formula	space group	method	remark	ΔEf [eV atom⁻¹]
trigonal Cu1 Pt1 Sn2	P-3m1, No. 164	GGA-PBE	doubtful: it includes the strain energy of another functional's geometry	-0.18
rhombohedral ordered PtS0.5Te0.5	R3m, No. 160	optB88-vdW	doubtful: it includes the strain energy of another functional's geometry	-0.24
Ta3Cu	Pm-3m	GGA-PBEsol	-	0.16
NbP	I41md	DFT-LDA	-	-1.12
monoclinic Ba1 Cd2 Na4 Sb4 Sr1	Pm, No. 6	PBE+D3(BJ)	doubtful: it includes the strain energy of another functional's geometry	-0.62
Ti2PdNiSi2	Pmc21	MACE-MPA-0 (machine-learned potential)	-	-0.83
hexagonal Mo3 N4 V1	P63/mmc, No. 194	r2SCAN meta-GGA	doubtful: it includes the strain energy of another functional's geometry	-0.68
Hf5ZrN6	C2/m	GGA-PBE	doubtful: it includes the strain energy of another functional's geometry	-1.88